Computed values

Calculations on the H2O/2OH defect from one additional water molecule in reduced-density a-InGaZnO₄ (5.24 g/cm³) with HISS (remark: a learned potential made the glass; not checked against measurements, and a related check on crystals missed) yield a standard deviation over sites beside voids of the energy as two hydroxyls less that as the whole molecule of 0.21 eV.
With HISS, we obtain for one added water molecule (whole or as two hydroxyls) in amorphous Ga-Zn oxide (Ga:Zn = 1:5) (remark: a learned potential made the glass; not checked against measurements, and a related check on crystals missed) a standard deviation over sites beside voids of the energy as two hydroxyls less that as the whole molecule of 0.55 eV.
With HSE06, we obtain for one added water molecule (whole or as two hydroxyls) in amorphous In-Ga oxide (In:Ga = 1:1) (remark: a learned potential made the glass; not checked against measurements, and a related check on crystals missed) a standard deviation over sites beside voids of the energy as two hydroxyls less that as the whole molecule of 0.21 eV.
With r²SCAN, we obtain for one extra H2O molecule (intact or dissociated into two OH groups) in amorphous In-Ga-Zn-O (In:Ga:Zn = 1:1:2) (remark: a learned potential made the glass; not checked against measurements, and a related check on crystals missed) a standard deviation over sites beside voids of the energy as two hydroxyls less that as the whole molecule of 0.30 eV.
Calculations on one extra H2O molecule (intact or dissociated into two OH groups) in amorphous In-Ga-Zn-O (In:Ga:Zn = 3:1:2) with r²SCAN (remark: a learned potential made the glass; not checked against measurements, and a related check on crystals missed) yield a standard deviation over sites beside voids of the energy as two hydroxyls less that as the whole molecule of 0.46 eV.
Calculations on one extra H2O molecule (intact or dissociated into two OH groups) in amorphous In-Ga-Zn-O (In:Ga:Zn = 1:2:1) with HISS (remark: a learned potential made the glass; not checked against measurements, and a related check on crystals missed) yield a standard deviation over sites beside voids of the energy as two hydroxyls less that as the whole molecule of 0.34 eV.
With DD-PBE0, we obtain for one added water molecule (whole or as two hydroxyls) in amorphous In-Ga oxide (In:Ga = 3:1) (remark: a learned potential made the glass; not checked against measurements, and a related check on crystals missed) a standard deviation over sites beside voids of the energy as two hydroxyls less that as the whole molecule of 0.48 eV.
Calculations on one added water molecule (whole or as two hydroxyls) in amorphous In2O3 with DD-PBE0 (remark: a learned potential made the glass; not checked against measurements, and a related check on crystals missed) yield a standard deviation over sites beside voids of the energy as two hydroxyls less that as the whole molecule of 0.30 eV.